{"formula": "Zn2SiO4", "sg": "I-42d", "case": "C substituting for Zn, 1 in 8", "xc": "DFT-LDA", "remark": "doubtful: it includes the strain energy of another functional's geometry", "substitution energy [eV]": 7.13}
{"formula": "Hf1 S2 Se2 Zr1", "sg": "P2/m", "case": "substitutional P impurity at the Se site (P(Se)) (next to 3 Zr), 1 out of 8", "xc": "DFT-LDA", "computed gap between filled and empty levels [eV]": 0.000}